Computed values

Compound & Symmetry & Case & Functional & Direction-averaged surface stress (tensile positive) [N/m] \\
\hline
(0001) Zn2GaCr3Te8 surface & R-3m, #166 & outermost layer a half-occupied layer of Ga, subsurface Zn & r²SCAN+rVV10 & 0.2 \\
CuMoO4-III & P-1 & (111) surface, ending in 2 O over O & r2SCAN & 1.1 \\
(100) Pr5B2C5 surface & P4/ncc, #130 & outermost layer Pr, subsurface C and B & r2SCAN & 1.0 \\
(001) YRhSi surface & Pnma, #62 & outermost layer Y, subsurface Si & r2SCAN & 2.0 \\
CuAs2 & P21/c & (100) surface, ending in Cu over As & r2SCAN & -0.4 \\
(103) Zr2Ag surface & I4/mmm, #139 & outermost layer Zr2Ag, subsurface Zr2Ag & r2SCAN & 1.7 \\
(100) YScS3 surface & Pnma, #62 & outermost layer 2 S, subsurface Y & r2SCAN & 0.7 \\
(10-11) Chevrel-phase LaMo6Se8 surface & - & outermost layer a half-occupied layer of La, subsurface Se & r2SCAN & -1.7 \\
Sn5Te6 & R-3m & (10-11) surface, ending in half a plane of Sn over Te, Te, Sn, Te and Sn & r²SCAN+rVV10 & 0.6 \\
(0001) Sr5Al9 surface & R-3m, #166 & outermost layer a half-occupied layer of Sr, subsurface Al & r2SCAN & 0.2 \\
(100) Cu2HgSiSe2S2 surface & C2, #5 & outermost layer a half-occupied layer of Cu, subsurface Se & r2SCAN & 0.1 \\
PdCrO2 & R-3m & (01-12) surface, ending in O over PdCr & r2SCAN & 0.8 \\
(21-30) 4H-ZnS surface & P6_3mc, #186 & outermost layer a half-occupied layer of Zn2S2, subsurface ZnS & r2SCAN & -0.1 \\
(110) Zr8N7 surface & C2/m, #12 & outermost layer a half-occupied layer of N, subsurface 2 Zr & r2SCAN & 0.8 \\
(111) Co2NbSn surface & Fm-3m, #225 & outermost layer a half-occupied layer of Sn, subsurface Co & r2SCAN & 3.1 \\
(10-12) BiFeIrO6 surface & P-31c, #163 & outermost layer O, subsurface O, O and O & r2SCAN & 0.6 \\
(0001) Sc4Ir2Cu surface & R-3m, #166 & outermost layer Sc, subsurface Ir & r2SCAN & 2.7 \\
(110) Rb2HgSnTe4 surface & I-42m, #121 & outermost layer a half-occupied layer of Rb, subsurface Te & r²SCAN+rVV10 & 0.1 \\
(100) WMo surface & Fd-3m, #227 & outermost layer a half-occupied layer of WMo, subsurface WMo & r2SCAN & 3.3 \\
(112) D022 TaAl3 surface & I4/mmm, #139 & outermost layer TaAl3, subsurface TaAl3 & r2SCAN & 2.6 \\
(111) LiRuIn2 surface & Fm-3m, #225 & outermost layer a half-occupied layer of Li, subsurface In & r2SCAN & 1.8 \\
Pb6O4(BO3)(NO3) & Pmmn, #59 & (010) surface plane, outermost layer Pb, subsurface Pb and 2 O & r²SCAN+rVV10 & -0.2 \\
(100) Cd2ZnSe3 surface & Imm2, #44 & outermost layer Cd2ZnSe3, subsurface Cd2ZnSe3 & r²SCAN+rVV10 & 0.3 \\
(101) BaAu surface & Pnma, #62 & outermost layer Ba, subsurface BaAu & r2SCAN & 0.9 \\